Simulation summary

According to PBEsol, ordered Ta₀.₅Nb₀.₅C in R3̄m, rhombohedral has a density of 11.26 g/cm³, an energy above competing phases of 15 meV/atom and a states at Fermi level of 0.34 per eV per atom.

According to r2SCAN+D4, BiITe in P3m1, trigonal has a volume of 39.0 Å³ per atom.

According to LDA, half-Heusler AlLiSi has a reflectance at 58.4 nm by TDDFT of 2.4 %, a reflectance at 30.4 nm by TDDFT of 0.08 %, a depth of absorption at 58.4 nm by TDDFT of 139.2 nm and a depth of absorption at 30.4 nm by TDDFT of 396.3 nm.

At the BSE on r2SCAN level, Bi3AsS3 in P21/m shows a linear dichroism of the S K edge of 0.19 Mb and a depth of the S K edge's first peak under the conduction band by the Bethe-Salpeter equation of -1.8 eV.

According to r2SCAN+U with independent particles and r2SCAN+U's gap, Fe₇O₁₂Zn₂ in I4₁/amd, tetragonal has a spread of the onset of absorption between polarisations of 0.02 eV, an electronic permittivity by independent particles of 5.18, an absorption coefficient at 589 nm of 0.49 per μm and a limiting solar efficiency of a film 50 nm thick of 0.1 %.

At the r2SCAN+rVV10 level, CuTe₂Y in P2/m, monoclinic shows a bulk modulus of 50 GPa.

According to linear response in r2SCAN, Ba₂N in R3̄m, rhombohedral has an electron-phonon coupling λ of 0.407.

According to ensemble Monte Carlo (on r2SCAN's valleys corrected by HSE06), As₂Ca₂Cd in Cmc2₁, orthorhombic has a drift velocity of electrons at 100 kV/cm of 0.84 10⁷ cm/s.

At the r²SCAN level, a La₂O₅Sr₂(110) slab in C2/c, monoclinic shows a surface energy of 0.96 J/m².

At the r2SCAN+rVV10 level, the (110) surface of Zn4TeSe3 in I-42m shows a surface energy of 0.51 J/m².

At the Boltzmann equation in r2SCAN level, andalusite (Al₂O₅Si) shows a share of the lattice thermal conductivity that is tunnelling between modes at 300 K by the Boltzmann equation in r2SCAN of 6.75 %, a ratio of the best direction's lattice thermal conductivity to the worst's at 300 K by the Boltzmann equation in r2SCAN of 1.88, a lattice thermal conductivity in its worst direction at 300 K by the Boltzmann equation in r2SCAN of 7.91 W/(m K), a mean width of the phonons, as a share of their frequency, at 300 K by the Boltzmann equation in r2SCAN of 1.71 % and a mean lattice thermal conductivity in r2SCAN at 300 K of 11.92 W/(m K). In experiments on Al2O5Si (Pnnm), the thermal conductivity is 7.57 W/(m K) (andalusite, 298 K, natural).

According to r²SCAN, MnS₁₄Sn₂Tm₆ in P3, trigonal has a density of 5.95 g/cm³ and an energy above competing phases of 54 meV/atom.